Crystal, Symmetry, System, Method, Remark, Result, experiment
Ge8Li3N12Na, "Cm, no. 8", -, GGA-PBE, -, "direction-averaged hole mass m_h (harmonic mean) 2.946 m_0; energy of mixing ΔE_mix (reference states: LiGe2N3 and NaGe2N3, both in space group Cmc21) 10.72 meV per atom", -
(11-20)-oriented CdF4Sr surface, "R-3m, no. 166", 5.9-Å-thick slab, DFT-LDA, -, ionization potential 6.83 eV, -
Hg2Te3Zn, "Imm2, no. 44", -, GGA-PBE, -, a-axis lattice constant 4.589 Å; lattice parameter b 13.76 Å; c lattice constant 6.505 Å; volumetric mass density 6.866 g/cc; average nearest-neighbour interatomic distance 2.748 Å; shortest interatomic distance d_min 2.677 Å, -
(110)-oriented chalcopyrite AlCuS2 surface, -, 5.7-Å-thick slab, DFT-LDA, -, calculated band gap 1.05 eV, "bulk AlCuS2 (chalcopyrite, I-42d): band gap 3.5 eV (direct)"
(010)-oriented marcasite-type NiSb2 surface, -, 9.6-Å-thick slab, r²SCAN, -, E_vac − E_F 4.68 eV, -
(11-20)-oriented Pb2SSe surface, "R-3m, no. 166", 4.3-Å-thick slab, PET-OMAD-S (machine-learned potential), -, γ_surf 0.26 J m⁻², -
Sn2GeC, P-4m2, -, PW91, -, "average DOS within approximately ±0.4 eV of the Fermi level 0.217 states/eV per atom; energy of mixing ΔE_mix (reference states: SnGe and SnC, both in space group F-43m) 239.2 meV per atom", -
(11-20)-oriented CZr surface, "R3m, no. 160", 4.9-Å-thick slab, GGA-PBE, -, E_vac − E_F 3.02 eV, "CZr (phase not stated): work function 3.8 eV (apparent (Richardson) work function, fused sample, thermionic emission)"
MgO4Zn3, "P-43m, no. 215", -, rigid-ion Morse (force field), -, "G_H 35.85 GPa; Hill-averaged Young's modulus 99.26 GPa; energy of mixing ΔE_mix (reference states: ZnO and MgO, both in space group F-43m) -0.14 meV per atom", -
GeS5SeSn2, -, nanosheet, revPBE, doubtful: it includes the strain energy of another functional's geometry, mixing energy relative to isostructural Sn3S5Se and Ge3S5Se sheets 10.27 meV per atom, -
GeO4Si, "I4_1md, no. 109", -, r²SCAN, -, enthalpy of formation -2.32 eV per atom, -
(100)-oriented AlGaN2 surface, "P-4m2, no. 115", 7.9-Å-thick slab, r²SCAN+D3(BJ), -, ionization potential 5.71 eV, -
C4Mo3W, "Pmm2, no. 25", "neutral Mo vacancy (site 1 of 2), 32-atom supercell, elemental reference states", LAK, doubtful: it includes the strain energy of another functional's geometry, energy of formation 5.79 eV, -
C2Nb4PS, "P-6m2, no. 187", "neutral S vacancy, 32-atom supercell at +2.4% (0001) epitaxial strain", r²SCAN, -, average DOS within approximately ±0.4 eV of the Fermi level 0.383 states/eV per atom, -
AsGa4InP4, "I-4, no. 82", -, GFN1-xTB (tight binding), -, G_H 35.63 GPa; Hill-averaged Young's modulus 91.39 GPa; elastic stiffness coefficient c11 109.7 GPa; elastic stiffness coefficient c12 46.15 GPa; elastic stiffness coefficient c13 53.75 GPa; elastic stiffness coefficient c33 103.1 GPa, -
Hf2ZrTi2N5, I4/mmm, "O substituting for N (next to 4 Hf, 1 Ti and 1 Zr), 20% O", DFT-LDA, -, average DOS within approximately ±0.4 eV of the Fermi level 0.341 states/eV per atom, -
AsSb, "R3m, no. 160", "neutral C interstitial, supercell of 32 atoms", DFT-LDA, -, average DOS within approximately ±0.4 eV of the Fermi level 0.266 states/eV per atom, -
L10 NiFe, P4/mmm, "(110) surface, 10.7 Å film", GGA-PBE, -, E_vac − E_F 4.58 eV, -
Al5CuW2, "Cmmm, no. 65", "Ni at the Cu position, doped at 1 in 4, biaxially strained by +1.6% in the (110) plane", GGA-PBE, -, a-axis lattice constant 5.319 Å; lattice parameter b 5.435 Å; c lattice constant 8.382 Å; average of the 12 shortest interatomic distances from the doping site 2.720 Å; per-atom volume change ΔV/V_0 -0.199 %, -
(0001)-oriented ScZn3 surface, "P6_3/mmc, no. 194", 6.6-Å-thick slab, GGA-PBE, -, E_vac − E_F 3.91 eV, -
InNbSe2Te2, P2/m, "S substituting for Te, 1 in 8", PET-MAD-S 1.6 (machine-learned potential), doubtful: it includes the strain energy of another functional's geometry, ΔE_sub -0.84 eV, -
Mg3Ru2, "P4_132, no. 213", -, GGA-PBEsol, -, calculated band gap 0.00 eV, -
(100)-oriented CoFe2 surface, "Fmmm, no. 69", 7.0-Å-thick slab, DFT-LDA, -, average DOS within approximately ±0.2 eV of the Fermi level 1.111 states/eV per atom; spin polarisation near the Fermi level -58.45 %; maximum site-projected spin moment 2.993 μB, -
Mg3Sc, -, "(111) film, about 8 Å thick, with Al for the outermost Mg", GGA-PBE, -, E_vac − E_F 4.11 eV, -